First-principles data

| formula | system | method | remark | minimum removal energy over the sites sampled, any ligands coming from the surface [eV] |
|---|---|---|---|---|
| initially clean, unterminated 4H-SiC(11-20) after adsorbing 3.7 nm⁻² of F | removal of one surface atom as SiF(g), cell area 1.07 nm² | r²SCAN+rVV10 | not checked against measurements; an upper bound | 5.88 |
| initially bare ZrN(100), after replacing 4.8 N per nm² by 3 Cl each | removal of one surface atom as ZrCl(g), 0.84 nm² cell | r²SCAN+rVV10 | not checked against measurements; a rebuilt layer, which a real surface needn't reach; an upper bound | 6.31 |